DFT results

r2SCAN predicts that PtAu (P-6m2) has an average electron speed at the Fermi level of 8.064 10⁵ m/s.
PBE gives BrCo$_{2}$P (P$\bar{6}$m2, No. 187) (-1% biaxial strain parallel to (0001)) an average electron speed at the Fermi level of 2.110 10⁵ m/s, a strain energy E$_{s}$ of 2.071 meV/atom and a mean in-plane stress σ$_{∥}$ (positive = tensile) of -2.288 GPa.
PBE predicts that NiCu2Zn (P4/mmm) (+3% uniaxial strain along [001], other dimensions held) (remark: doubtful) has an average electron speed at the Fermi level of 5.734 10⁵ m/s.
PBEsol predicts that hcp Ni (remark: doubtful) has an average electron speed at the Fermi level of 2.020 10⁵ m/s.
In experiments on FePd3 (Pm-3m), the ordered moment is 3 μB (for Fe, atomically ordered, neutron diffraction). PBE gives L12 FePd$_{3}$ an average electron speed at the Fermi level of 3.069 10⁵ m/s, a spin polarization near the Fermi level of -47.64 % and a maximum local spin moment of 3.272 Bohr magnetons.
LDA predicts that Heusler Co$_{2}$FeIn has an average electron speed at the Fermi level of 4.916 10⁵ m/s and a maximum local spin moment of 2.914 Bohr magnetons.
PBE gives HfMoN$_{2}$ (P$\bar{6}$m2, No. 187) (remark: doubtful) an average electron speed at the Fermi level of 2.793 10⁵ m/s.
r2SCAN gives cubic Sn$_{3}$Y (uniaxial strain ∥ [111]: -3.6%) an average electron speed at the Fermi level of 7.411 10⁵ m/s, a strain energy E$_{s}$ of 7.083 meV/atom and a σ (uniaxial, tension positive) of -2.575 GPa.
r2SCAN gives AgLuPrZn (P4mm, No. 99) (constrained to the PrScAgZn lattice) an average electron speed at the Fermi level of 2.075 10⁵ m/s.
LDA predicts that AsAuClTl (P3m1, No. 156) (at 2 GPa) (remark: doubtful) has an average electron speed at the Fermi level of 3.193 10⁵ m/s.
PBE gives AuPtTi$_{2}$ (P4/mmm, No. 123) (remark: doubtful) an average electron speed at the Fermi level of 3.225 10⁵ m/s.
PBE gives CoNiCuAl (P4mm) (remark: doubtful) an average electron speed at the Fermi level of 2.529 10⁵ m/s.